Computed values

Calculations on the etch step (*O)3Si(CH3) + H2O(g) → (*O)3Si(OH) + CH4(g) (H2O replacing CH3) on α-cristobalite SiO2(101) with 4.9 Si-CH3 per nm² (simulation cell of 1.63 nm²) with HSE06-D3(BJ)//r2SCAN+rVV10 (remark: r2SCAN+rVV10 missed its lab check on barriers) yield an energy barrier from the adsorbed reactants to the transition state of 2.37 eV, a saddle-point energy relative to the separated-reactant asymptote of 2.05 eV, an activation energy of the reverse reaction starting from the adsorbed products of 3.24 eV and an overall activation energy (maximum energy rise from any state to any later state, desorption included) of 2.37 eV.